the reaction Ru(acac)2(CO)2* → Ru(acac)2(CO)* + CO* on Ru(10-15) precovered with 8.9 H per nm², 1.69 nm² cell, acac: acetylacetonate by optB88-vdW//rev-vdW-DF2 (remark: the same calculation in rev-vdW-DF2 missed its lab check on clean surfaces' barriers) -> activation barrier relative to the adsorbed reactant 0.05 eV
elementary step CH3CH(CH3)OH* → CH3CH(CH2)OH* + H* on Cl-covered Ir(111) with 7.8 preadsorbed Cl atoms per nm², A = 1.03 nm² by RPBE//rev-vdW-DF2 (remark: the layer rearranges into a higher form than its reference, and a lower one may exist; the search may have missed a lower arrangement of the layer; the reactant is unbound in this method, so this means little) -> activation barrier relative to the adsorbed reactant 1.44 eV
surface step Si3H8(ads) → SiH3SiH2(ads) + SiH3(ads) on Ni/Si-terminated NiSi(111) with a preadsorbed acac coverage of 1.9 nm⁻², 1.54 nm² cell, acac: acetylacetonate by optB88-vdW//rev-vdW-DF2 (remark: the same calculation in rev-vdW-DF2 missed its lab check on clean surfaces' barriers; an adsorbed state may be short-lived; the surface itself rearranges; only an estimate, as no saddle converged) -> activation barrier relative to the adsorbed reactant 1.07 eV
the reaction HCOOH* → HCO* + OH* on Mo(321) precovered with 7.2 Cl per nm², 1.11 nm² cell by rev-vdW-DF2 (remark: this method missed its lab check on clean surfaces' barriers; the layer rearranges into a higher form than its reference, and a lower one may exist) -> activation barrier relative to the adsorbed reactant 0.44 eV